Compound, System, Method, Lattice constant a [Å], Lattice constant b [Å], Mean distance to the nearest neighbour [Å], Height between the outermost atoms [Å], Mean distance from Ta to its 6 nearest neighbours [Å]
HfTaSe4, isolated sheet, PBE, 3.619, 6.295, 2.630, 3.258, 2.624